When rock-salt columbium carbide (Fm3̄m) is calculated with rev-vdW-DF2, the density of states within about 0.4 eV of the Fermi level is 0.370 states/eV per atom.
We ran r2SCAN+rVV10 on a P-for-N substitution (P_N) (site 2 of 4) in trigonal TaMoN₂ (P3m1) (1 in 16) and found that its density of states within about 0.4 eV of the Fermi level is 0.307 states/eV per atom.
When Ge (Ia-3) is calculated with revTPSS, the density of states within about 0.4 eV of the Fermi level is 0.213 states/eV per atom.
We ran PBEsol on tetragonal Mg₄P₂Se (P4/mmm) and found that its density of states within about 0.4 eV of the Fermi level is 0.393 states/eV per atom.